First-principles data

- LaInTeSe (R3m): SevenNet-0 (machine-learned potential) K0 28 GPa
- orthorhombic PdCs2O2 (Immm, no. 71): MACE-MPA-0 (machine-learned potential) K0 52 GPa
- orthorhombic CIN (Pmmn, no. 59): rVV10 K0 14 GPa
- monoclinic Ni5Co5Fe2 (C2/m, no. 12): PET-OMat-S (machine-learned potential) K0 181 GPa
- perovskite-type Rh3SmB: GGA-PBEsol K0 188 GPa
- NbWMn2 (Pm-3m): GGA-PBEsol K0 275 GPa
- rhombohedral CdGeCl6 (R-3, no. 148): SevenNet-0+D3(BJ) (machine-learned potential) K0 30 GPa
- IrB2 (Pmmn): PET-OMat-S (machine-learned potential) K0 265 GPa